crystal  case  theory  remark  a_iso(¹¹B) [MHz]  dipolar hyperfine coupling T of ¹¹B (A∥ = a_iso + 2T) [MHz]
h-boron nitride  N_B, at the measured lattice, charge -1, spin 1/2, about Cs symmetry, nucleus: B with 3 N at 1.44 to 1.46 Å, 4.45 Å from the atom with the most spin, mean of 2 alike  HSE06 hybrid DFT  a lower, rearranged state exists; in a test radical the isotropic part was over 25% off the all-electron value  1.65  0.38